Calculated properties

| Formula | Case | Method | Remark | O K-edge XANES onset shift (same atom, with defect minus without) [eV] | Shift of the intensity-weighted mean energy of the O K-edge absorption vs. the same atom with the defect absent [eV] |
|---|---|---|---|---|---|
| amorphous gallium-zinc oxide (1:5 Ga:Zn) | O atom (neighbours Zn at 2.00 Å (which has 4 O), Zn at 2.01 Å (4 O), Zn at 2.05 Å (4 O), Zn at 2.06 Å (4 O); 2.86 Å from the defect) at an O vacancy (charge +2; the missing O was bonded to 1 Ga and 3 Zn; nearest metals Zn at 2.2 Å, Zn at 2.4 Å, Zn at 2.8 Å, Ga at 2.9 Å and Ga at 3.1 Å) | r2SCAN with half a core hole | such values missed their lab check; a learned potential made the glass; includes a lasting rearrangement of the glass | 0.05 | -0.14 |
| amorphous gallium-zinc oxide (5:1 Ga:Zn) | O atom (of a hydroxyl; neighbours Ga at 1.84 Å (which has 4 O), Ga at 1.95 Å (5 O); H at 0.977 Å; 0.98 Å from the defect) at interstitial H (charge +1; as a hydroxyl; nearest metals Ga at 2.4 Å, Ga at 2.4 Å, Ga at 2.8 Å, Zn at 2.9 Å and Ga at 3.0 Å) | r2SCAN with half a core hole | such values missed their lab check; a learned potential made the glass | 3.07 | 1.79 |